{"compound": "Ti₃CrMn₂C", "space_group": "Fd3̄m, no. 227", "method": "r2SCAN meta-GGA", "ΔE_f [eV per atom]": -0.37}
{"compound": "MnCoAl₂", "space_group": "P4/mmm, no. 123", "method": "r2SCAN meta-GGA", "bulk modulus B_0 [GPa]": 118}